rhombohedral BaHgS2 (R-3m, rhombohedral) by r²SCAN => formation energy -1.31 eV per atom
triclinic SnZrSiGeO7 (P1, triclinic) by HSE => formation energy -2.40 eV per atom
rhombohedral Mg2AgZn3 (R-3m, rhombohedral) by r²SCAN => formation energy -0.17 eV per atom
InAl4P5 (I-4) by GGA-PBEsol => formation energy -0.50 eV per atom
cubic Mn2FeZn (F-43m, cubic) by r²SCAN => formation energy 0.16 eV per atom
monoclinic ordered PtGe0.5Si0.5 (Cm, monoclinic) by HSE (remark: doubtful: it includes the strain energy of another functional's geometry) => formation energy -0.56 eV per atom
trigonal GeSc4STe6 (P-3m1, trigonal) by r2SCAN+rVV10 => formation energy -1.24 eV per atom
trigonal In5AlAs3P3 (P3m1, trigonal) by WC (remark: doubtful: it includes the strain energy of another functional's geometry) => formation energy -0.23 eV per atom
K2NaIrH6 (Fm-3m) by GGA-PBEsol => formation energy -0.40 eV per atom
cubic Ba3GeN (Pm-3m, cubic) by LAK => formation energy -0.44 eV per atom
orthorhombic SrO4Br2 (Ccce, orthorhombic) by r2SCAN+rVV10 (remark: doubtful: it includes the strain energy of another functional's geometry) => formation energy -1.01 eV per atom
trigonal BaH2CdO2Cl2 (P3m1, trigonal) by r²SCAN => formation energy -1.73 eV per atom
monoclinic AlSeF (C2/m, monoclinic) by r2SCAN+D3(BJ) => formation energy -2.09 eV per atom
GeSiC (P-3m1) by GGA-PBEsol => formation energy 0.50 eV per atom
Ca4GeS5 (I4) by vdW-DF-cx (remark: doubtful: it includes the strain energy of another functional's geometry) => formation energy -1.95 eV per atom
trigonal Mg2Lu3In (P-3m1, trigonal) by MACE-MPA-0 (machine-learned potential) => formation energy -0.21 eV per atom